First-principles data

crystal, space group, system, theory, remark, result
Pmc21 MgZnO2 doped with 2.6×10^21 cm^-3 Mo on Mg sites (12.5% substitution), -, "ordered alloy, periodic array of neutral dopants, at the undoped r2SCAN lattice, site symmetry 1, no spin-orbit coupling", TASK on r2SCAN geometries, "not checked against measurements; the host is distorted throughout the cell; another form is close in energy, and other methods may prefer it", "band center of the lowest majority-spin Mo d-derived CB state above the valence-band maximum 4.30 eV; Ed,min − EV for the lowest majority-spin Mo d level in the conduction band 4.18 eV; top of the lowest molybdenum d level, majority spin, in the conduction band, above the valence band edge 4.35 eV; occupation of the lowest majority-spin Mo d state in the CB 0.0 %; Mo weight of the lowest majority-spin Mo d level in the conduction band 68 %"
α-cristobalite SiO2(101) with 4.9 single silanols per nm², -, "band of the Hf-O stretch of O bonded to Hf and Ta (one mode per cell) at the reacting site after the step Ta-O-H* + HfCl4 → Ta-O-HfCl3* + HCl (earlier: TaCl5 binds at O-H and loses Cl as HCl, then H2O replaces the grafted group's Cl with OH, releasing HCl (four times)), 1.6 nm² cell", PBEsol, the product may have lower forms, ⟨d⟩ of the stretching bonds 1.991 Å
Ge on Hf's site near the interface of amorphous HfO2 on amorphous SiO2, -, "0.1 Å into the amorphous HfO2 from interface 2, at a site bonded to 7 O, Fermi level at the VBM of amorphous HfO2, against Ge and hcp Hf", HISS, one site in one model; a hybrid's energy for a metal is a doubtful reference; not checked against measurements, formation energy for a defect charge of 0 6.85 eV; formation energy for a defect charge of -1 11.15 eV
W(110)/wz-Al0.67Sc0.33N(0001)/W(110) heterostructure under short-circuit conditions, -, "8 cation planes thick, ordered alloy with zigzag chains of the rarer cation, bcc W strained to fit the film, abrupt single-domain model, with 2/3 N added for each outermost cation at its top interface, at the bottom electrode", RPBE on r2SCAN+rVV10 geometries, the same calculation in r2SCAN+rVV10 missed its lab check; an electrode reconstructed; includes any change in the interface's bonding, change in electron Schottky barrier height on polarization reversal (P away from minus toward the electrode) -0.47 eV
gas-phase dissociation SbMe2(NiPr2)⁻ → SbMe(NiPr2)⁻ + CH3, -, -, ωB97M-V//ωB97X-D3(BJ), not checked against measurements; the ion is at best metastable, reaction energy for dissociation at 0 K 0.84 eV
"Si0.5Ge0.5(100)-(2×1), with one H on each dimer atom, after adsorbing 2.4 HCl per nm²", -, 1.23 nm² cell, r2SCAN+rVV10, "a rebuilt layer, which a real surface needn't reach; one random arrangement of the alloy", "mean Bader charge of lifted surface Si bonded to 3 Cl from the added atoms, before modification 0.76 e; post-modification mean Bader charge, lifted surface Si bonded to 3 added Cl 2.22 e"
the reaction Sc(acac)3* → Sc(CH3C(O)CHC(CH2)O)(acac)2* + H* on Al/Sc-terminated Al3Sc(111) precovered with 10.3 Sc per nm², -, "2.03 nm² cell, acac: acetylacetonate", harmonic transition-state theory on r2SCAN+rVV10//rev-vdW-DF2, "the same calculation in rev-vdW-DF2 missed its lab check on clean surfaces' barriers; the surface itself rearranges; may include the slab's own magnetism; it may split as it lands; may be too fast, as any rise to the separated fragments isn't counted", log10 of the forward rate constant in s⁻¹ at 200 °C 7.6; log10 of the forward rate constant in s⁻¹ at 300 °C 8.5; log10 of the forward rate constant in s⁻¹ at 400 °C 9.2
Nb, Im-3m, "Rh_Nb at the 1/2⟨111⟩ edge dislocation, Burgers vector 1/2⟨111⟩, line along ⟨112⟩, glide plane (110), one defect per 8.0 Å of line", PBEsol, -, shortest interatomic distance to Rh at the core 2.51 Å; Löwdin charge on Rh at the dislocation core 0.20 e; distance of the lowest-energy site from the dislocation core centre 0.9 Å; excess Voronoi volume of its most stable site in the clean dislocation core -3.1 %
one Ne atom on free-standing pristine monolayer InSe, -, -, transition-state theory on RPBE-D3(0) on r2SCAN+rVV10 geometries, "not checked against measurements; rough, by a factor of ten or more; no tunnelling", "log10(k/s⁻¹) for crossing the permeation barrier, per pore, from the gas at 1 bar and 25 °C -38.4; log10(k/s⁻¹) for crossing the permeation barrier, per pore, from the gas at 1 bar and 400 °C -13.6"
Mo, Im-3m, "(100) cleavage through a layer of substitutional Y on Mo sites, 2.52 Y per nm² or 1 per 4 primitive cells of the plane, neutral cell, cut between atomic planes 1.58 Å apart", r2SCAN, this method missed its lab check; r2SCAN probably overstates the clean faces' magnetism, "change in relaxed cleavage energy per yttrium atom (energy of segregation from the crystal to the cleaved surface, negative means embrittlement) -3.45 eV; relative change in relaxed W_sep vs. the pure crystal -20.5 %"
amorphous In-Ga-Zn-O (In:Ga:Zn = 1:3:6), -, "Zn atom (neighbours O at 1.88, 1.88 and 1.90 Å; nearest metal Zn at 2.80 Å; 1.69 Å from the defect) at an O vacancy with one H 4.0 Å away (charge 0; as H on metal; the missing O was bonded to 1 Ga and 3 Zn; the metals nearest to the vacant site are Zn at 1.6 Å, Zn at 1.7 Å, Zn at 1.8 Å, Zn at 3.5 Å and Zn at 3.5 Å)", HSE06 on r2SCAN geometries, a learned potential made the glass; this form is never the stable one in HSE06, s-orbital spin population in the atom's PAW sphere -0.001 electrons; p-electron spin moment of the atom within its PAW sphere 0.008 electrons; spin-up minus spin-down d occupation in the atom's PAW sphere 0.012 electrons
alpha-GaN, -, "P–vacancy complex (P_N–v_N), charge +1, C1 symmetry, local vibrational mode: the highest of 3, in a phonon gap", r2SCAN, "its lab check passed, but had no case like this", harmonic vibrational wavenumber 476 cm^-1
"aminated monoclinic HfO2(001), with 3.8 bridging NH2 and 3.8 bridging OH per nm²", -, "O atom (bonded to O, and to N of the surface) of intact adsorbed O3, coverage 0.95 per nm²", r2SCAN ΔSCF on r2SCAN+rVV10 geometries, "not checked against measurements; the surface is metastable, as it has a lower form; at best metastable, as a reacted form is lower; a bond of the surface opens", O 1s initial-state shift vs O bound to O in gaseous O3 -0.95 eV
bilayer of GaSe-type Ga2SSe (S-Ga-Ga-Se from the bottom) on GaS sliding from AbbA BccB to AbbA CaaC stacking, -, "sites lettered from the bottom, anions in capitals, strained to a common lattice", r2SCAN+rVV10, not checked against measurements; the shear stress is rough, peak interlayer shear stress (out of AbbA BccB stacking) 303 MPa
Ni2Al3, P-3m1, "Ru atom occupying an Al lattice site (Ru_Al), the lowest of the inequivalent sites, rich limits set by the pure elements or spontaneous vacancies, ignoring other compounds", r2SCAN, not checked against measurements, "solution energy of Ru under Ni-rich conditions, relative to bulk Ru 1.05 eV; solution energy of Ru under Al-rich conditions, relative to bulk Ru 2.11 eV"
additional H atom in a-W4N, -, "in one cell, at the highest saddle of the easiest endless path, with nearby atoms W 1.85, W 1.87, W 1.88 Å away", r2SCAN, a learned potential made the glass, "H imaginary frequency, lowest of 3 modes, frozen-host approximation 591 cm^-1; frozen-host H vibrational frequency ν2 (second of three in ascending order) 1291 cm^-1; H vib. freq. (highest of 3, fixed host) 1676 cm^-1"
NbSi2, P6222, "P interstitial migration, on the way P takes a site of Si and pushes that atom out, at the highest saddle for diffusion in three dimensions, P next to 4 Si and 4 Nb, host Si displaced off the lattice sites", r2SCAN, "rough, from a coarse k-mesh", relaxation volume 14.8 Å3
InAs(110) (bare), -, "band of the Hf-Cl stretch of Cl bonded to Hf (the higher in wavenumber of 2 such; one mode per cell) at the reacting site after the step HfCl4 → HfCl3* + Cl*, 1.6 nm² cell", rev-vdW-DF2, the product may have lower forms, ⟨d⟩ of the stretching bonds 2.298 Å
amorphous oxide of In and Ga in the atomic ratio 2:1, -, "O atom (bonded to 3 In and 1 Ga; 3.87 Å from the defect) at interstitial H (charge +1; as a hydroxyl; nearest metals In at 2.6 Å, In at 2.8 Å, In at 2.8 Å, Ga at 3.3 Å and In at 3.6 Å)", r2SCAN, "such values missed their lab check; a learned potential made the glass; the sign means little, as η is near 1", ¹⁷O NMR quadrupolar coupling parameter C_Q -3.33 MHz; electric field gradient asymmetry parameter 0.91
reaction Ru(acac)3* → Ru(acac)2* + acac* on Ru(0001) predosed with 3.1 C2H5 per nm², -, "1.59 nm² cell, acac: acetylacetonate", harmonic transition-state theory on optB88-vdW//rev-vdW-DF2, "the same calculation in rev-vdW-DF2 missed its lab check on clean surfaces' barriers; a lower path may have been missed; only an estimate, as no saddle converged; may be too fast, as any rise to the separated fragments isn't counted", log10 of the forward rate constant in s⁻¹ at 200 °C -0.4; log10 of the forward rate constant in s⁻¹ at 300 °C 2.1; log10 of the forward rate constant in s⁻¹ at 400 °C 3.8
reaction AlI3* → AlI2* + I* on Al-terminated θ-CuAl2(001) precovered with 2.2 dmap per nm², -, "1.83 nm² cell, dmap: 1-dimethylamino-2-propoxide", rev-vdW-DF2, the surface itself rearranges, "dTS(Al-I), breaking bond 3.36 Å; rigid-slab imaginary frequency at the first-order saddle point, given as a positive number 78 cm^-1; net charge on the adsorbate at the saddle point (Bader partitioning) -1.43 e; ΔE_ZPE‡ for the forward reaction -0.02 eV"
rutile GeO2, -, "As–vacancy complex (As_Ge–v_O), charge 0, spin 1/2, about Cs symmetry, nucleus: Ge with 5 O at 1.87 to 1.96 Å, with the most spin", HSE06, this charge is never the stable one; the isotropic part lacks core polarization, smallest-magnitude principal value of the ⁷³Ge hyperfine tensor -702 MHz; intermediate-magnitude principal value of the ⁷³Ge hyperfine tensor -703 MHz; largest-magnitude principal value of the ⁷³Ge hyperfine tensor -741 MHz
amorphous oxide of In and Zn in the atomic ratio 2:1, -, "O atom (bonded to 4 In at 2.17 to 2.26 Å), defect-free, quenched sample 4", HSE06 on r2SCAN geometries, "such values missed their lab check; a learned potential made the glass; the sign means little, as η is near 1", ¹⁷O NMR quadrupolar coupling parameter C_Q -1.68 MHz
C diffusion along the Σ11 symmetric tilt grain boundary of fcc Ir with boundary plane (113) and tilt axis [1-10], -, -, RPBE, the same calculation in r2SCAN missed its lab check, substitutional C energy relative to the most stable C site there 0.56 eV; energy of interstitial C above the most favourable C configuration there 0.00 eV